Calculated properties

an O vacancy in amorphous InGaZnO4 of low density (5.24 g/cm³), 168-atom sample no. 6, Fermi level at the conduction band minimum, against ½O2 by HSE06 (relaxed in HSE06) (remark: a learned potential made the glass; not checked against measurements; corrected for the glass's own relaxation) → E_f + Em (lowest formation energy, long-range migration barrier), q = +2 4.65 eV